gas-phase reaction between Al(CH3)3 and CF3 yielding Al(CH2)(CH3)2 and CHF3 by abstraction / PBE0-D3(BJ)//ωB97X-D3(BJ) / enthalpy change of the reaction at 298 K -26.0 kJ mol⁻¹
amorphous In-Ga-Zn oxide (In:Ga:Zn = 2:1:3), O atom (bonded to 1 Ga and 3 Zn; 2.77 Å from the defect) at interstitial H (charge -1; as H on metal; nearest metals In at 1.8 Å, Ga at 1.9 Å, Zn at 2.5 Å, Zn at 3.2 Å and In at 3.3 Å) / r2SCAN (remark: not checked against measurements; a learned potential made the glass; usually not the lowest form at this charge; includes a lasting rearrangement of the glass; without the cell's charged background, about 0.2 eV higher per unit of positive charge; with the core hole its sign may differ) / O 1s XPS binding energy shift (initial-state approximation) referenced to the mean of all O sites in the defect-free film -0.21 eV / initial-state O 1s core-level shift (CLS) from the same atom's binding energy in the pristine structure -0.08 eV
one Fe adatom at the triangular-microfaceted B step of the Au(111) surface / PBEsol (remark: the same calculation in r2SCAN+rVV10 missed its lab check on metal adatoms) / E_ad at the lower side of the step edge (isolated-atom reference, negative = stable) -4.269 eV
Rh(111) with no preadsorbed species, band of the C-H stretch of CH3 bonded to N (the higher in wavenumber of 2 such; 2 modes per cell) at the reacting site before the step NMe2* + H* → HNMe2 (earlier: HNMe2 dissociates at a bond to H), lateral cell size 1.0 nm² / r²SCAN+rVV10 (remark: such values missed their lab check in r2SCAN+rVV10) / harmonic vibrational frequency of the band's lowest mode 2991 cm-1 / ν̃_harm of the band's highest-wavenumber component 2997 cm-1
α-cristobalite SiO2(101) with 4.9 single silanols per nm², gain peak (mostly the bend of OH bonded to Si) in the infrared difference spectrum (after less before, reacting groups only, field normal to the surface, 20 cm-1 line width) of the step O-H* + HfCp(NMe2)3 → O-Hf(NMe2)3* + CpH, 1.6 nm² cell / r²SCAN+rVV10 (remark: not checked against measurements; the product may have lower forms) / IR intensity gain per cell, expressed as a single line of equal peak height 25 km/mol
monoclinic HfO2, Sr-Ta pair (Sr_{Hf}–Ta_{Hf}), q = 0, S = 1/2, approximately C1 symmetry / PBEsol on HSE06 geometries / total hafnium spin population -0.01 electrons / total oxygen spin population 1.00 electrons / total strontium spin population 0.02 electrons / total tantalum spin population 0.00 electrons
sinoite (N2OSi2), Si-site Mn (Mn_{Si}), charge +1, spin 1, about C1 symmetry, nucleus: N with 1 Mn at 1.76 Å and 2 Si at 1.76 Å, 1.76 Å from the atom with the most spin, the higher in isotropic coupling's size of 2 such / r²SCAN on HSE06 geometries (remark: the sign means little, as η is near 1) / e²Qq/h (¹⁴N) 1.50 MHz
monoclinic O2Zr in P2_1/c, Zr-site Au (Au_{Zr}), total magnetic moment 0 μB for q = +1 and 1 μB for q = 0 / HSE06 (remark: one charge is never the lowest (negative U); the host also self-traps holes; such energies were too low in their lab check) / vertical absorption energy for exciting a valence band electron to the defect at charge +1 4.34 eV
bare TiO2 anatase (101) surface, F atom (bonded to Cl) of intact adsorbed ClF3, at a coverage of 0.86/nm² / r²SCAN on r²SCAN+rVV10 geometries (remark: at best metastable, as a reacted form is lower; less sure, as electrons probably drifted into a level that the hole pulls down) / net Bader charge of the core-ionized fluorine atom, core-hole charge included 0.11 e / Bader electrons gained by the adsorbate upon core-hole creation (overestimates the charge transfer) 0.47
zinc-blende AsGa in F-43m, As-C pair (As_{Ga}–C_{As}), most favourable atomic arrangement for each defect charge / DD-r²SCAN / lowest of the three principal elastic dipole components, charge +1, Fermi level pinned to the VBM (positive = lattice dilation) -11.4 eV / middle eigenvalue of the elastic dipole tensor, charge state +1, E_F at the valence band maximum (positive for lattice expansion) -10.8 eV / maximum eigenvalue of the elastic dipole tensor P_ij for q = +1 and E_F = E_VBM (positive = expansive) -10.8 eV
CeO2 in Fm-3m, fluorite structure, uniaxial tension along [100], all other stress components relaxed / r2SCAN (remark: run without spin, though a magnetic state lies lower at the highest stress; past the first instability in r2SCAN) / volume change at 52.5% tensile strain 45.8 % / volume change at 55% tensile strain 48.5 % / volume change at 57.5% tensile strain 51.3 %
the aqueous cleavage of the Zn-O bond of Zn(OH)(H2O)2-OZn(OH)(H2O)2 (a cluster model of an oxide of In, Ga, Zn or Sn, such as IGZO or ITO) by H2PO4⁻, 3 further explicit waters, etchant at 1 mol/L, a path on which the metal first binds the new group / LC-ωPBE-D3(BJ)/SMD//B3LYP-D4 (remark: this method missed its lab check; includes the metal's uptake of water; the metal may hold too few waters; forms with a further bridge, which can be much lower, were left out) / G(TS1) − G(separated reactants) for Zn–O formation at 25 °C -16.9 kJ mol⁻¹ / G(INT2) − G(separated reactants) at 25 °C (bond intact, new non-aqua ligand on the metal) -25.3 kJ mol⁻¹ / ΔG(TS3, Zn–O cleavage) vs. separated reactants at 25 °C -21.4 kJ mol⁻¹
α-As2Te3 in C2/m, As-site Li (Li_{As}), at the 4i position with 3 Te nearest neighbours at 2.67 Å on average / r²SCAN+rVV10 / closest lithium–tellurium distance, charge state 0 2.87 Å / Li displacement from the ideal lattice site, charge state 0 0.67 Å / closest lithium–tellurium distance, charge state -2 2.69 Å / Li displacement from the ideal lattice site, charge state -2 0.31 Å
periclase (MgO), Mg-site Fe (Fe_{Mg}), charge -1, spin 3/2, about D2h symmetry / DD-PBE0 on HSE06 geometries / total iron spin population 2.87 electrons / total magnesium spin population -0.01 electrons / total oxygen spin population 0.14 electrons
reaction of adsorbed IrF6 with adsorbed B to give adsorbed IrF5 and adsorbed BF on Ir(111) pre-covered with 21.3 B atoms per nm², simulation cell of 1.03 nm² in the surface plane / r²SCAN+rVV10//rev-vdW-DF2 (remark: the same calculation in rev-vdW-DF2 missed its lab check on clean surfaces' barriers; the surface itself rearranges; an adsorbed state may be short-lived; the search may have missed a lower arrangement of the layer; the barrier may be too low, as DFT didn't follow the whole path; only an estimate, as no saddle converged) / E_a relative to separately adsorbed reactants 1.22 eV
O4SiZr in I4_1/amd, Si-site W (W_{Si}) / HSE06 / closest tungsten–oxygen distance, charge state -1 1.91 Å / W displacement from the ideal lattice site, charge state -1 0.00 Å / closest tungsten–oxygen distance, charge state -4 1.86 Å / W displacement from the ideal lattice site, charge state -4 0.45 Å
rhombohedral LaAlO3 in R-3c, interstitial Ag / DD-RSH-CAM (remark: a lower state may be missing; the guest may have taken a host atom's site; not converged with the cell's size; less sure for a partly filled d or f shell; r2SCAN misplaces the host's 4f levels; the host's gap may be too wide; this method missed its lab check) / E(-/+) - E_VBM 5.74 eV / E_CBM - E(-/+) 0.68 eV
manganese diffusion in bulk body-centered cubic molybdenum / RPBE (remark: the same calculation in r2SCAN missed its lab check) / sum of migration energy and any defect formation energy 3.83 eV
Ta(CH3)3Cl2 adsorbate on Si-terminated TaSi2(10-12) bearing 6.5 I atoms nm⁻², simulation cell of 1.53 nm² in the surface plane / RPBE//rev-vdW-DF2 (remark: the same calculation in rev-vdW-DF2 missed its lab check on clean surfaces; the surface itself rearranges; an adsorbed state may be short-lived; the search may have missed a lower arrangement of the layer) / E_ads (negative if bound) 0.28 eV
hydroxylated α-Al2O3(0001), with 5.1 terminal OH and 5.1 bridging OH per nm², reaction O-H* + InMe3 → O-InMe2* + CH4 (first ligand exchange), 1.37 nm² cell / transition-state theory on HSE06-D3(BJ)//r²SCAN+rVV10 (remark: r2SCAN+rVV10 missed its lab check on barriers) / log_10 r for barrier crossing from the gas phase (r in s⁻¹ per unoccupied site, p = 1 Torr, T = 100 °C) 4.2 / log_10 r for barrier crossing from the gas phase (r in s⁻¹ per unoccupied site, p = 1 Torr, T = 200 °C) 3.2 / log_10 r for barrier crossing from the gas phase (r in s⁻¹ per unoccupied site, p = 1 Torr, T = 300 °C) 2.6 / log_10 r for barrier crossing from the gas phase (r in s⁻¹ per unoccupied site, p = 1 Torr, T = 400 °C) 2.2 / base-10 logarithm of the forward reaction rate constant (s⁻¹) from the adsorbed complex at 100 °C 5.7 / base-10 logarithm of the forward reaction rate constant (s⁻¹) from the adsorbed complex at 200 °C 7.2
wurtzite GaN in P63mc, Cd on Ga's site next to interstitial Li, charge +1, spin 1/2, about Cs symmetry, nucleus: Cd with 4 N at 2.10 to 2.21 Å and 1 Li at 2.40 Å, part of the defect, 2.19 Å from the atom with the most spin / DD-PBE0 on HSE06 geometries / Voronoi spin population of the atom 0.035 electrons
monolayer of MoS2, one impact of a neutral 50 eV Ar atom, incident at 55° from the normal, on a line that passes 1.18 Å from S at the top and 1.53 Å from S at the top, slab at 0 K, depths below the host's highest atom, negative above it / r²SCAN molecular dynamics (remark: one trajectory, not a mean) / projectile depth position (t = 26.5 fs) -1.45 Å / projectile depth position (t = 27.5 fs) -1.40 Å / projectile depth position (t = 41.7 fs) -1.11 Å / projectile depth position (t = 58.2 fs) -1.53 Å / projectile depth position (t = 80 fs) -2.75 Å / projectile depth position (t = 96 fs) -3.79 Å
w-AlN with 25% of the cation sites occupied by Mg and 25% by Zr (dopants filling adjacent c-planes in sequence), fully relaxed Al24Mg12Zr12N48 supercell / HSE06 on r²SCAN+rVV10 geometries (remark: this method missed its lab check) / calculated band gap (counting any defect levels) 2.86 eV
Mg_Ga-H complex near the a-HfO2/a-InGaZnO4 interface, 3.1 angstroms inside the InGaZnO4 (amorphous) from interface 1 / HISS (remark: one site in one model; involves a charge at which the stack's own anions bond to each other; its depth differs with its charge; the same calculation in HSE06 missed its lab check) / Fermi level above the amorphous InGaZnO4 VBM at which charge states +2 and 0 have equal formation energy 1.98 eV